Calculated properties

Formula & Symmetry & System & Method & Remark & Mean electron effective mass [m_e] \\
\hline
2H-SnS$_{2}$ & - & sheet, 1L & PBE+D3 & - & 0.37 \\
Al$_{2}$Ga$_{4}$Se$_{3}$S$_{3}$ & Cm, No. 8 & - & r2SCAN+rVV10 & doubtful & 0.45 \\
Zn2SnGeO6 & R3 & - & LDA & - & 0.19 \\
ZnSiN$_{2}$ & P2$_{1}$/c, No. 14 & - & LDA & - & 0.33 \\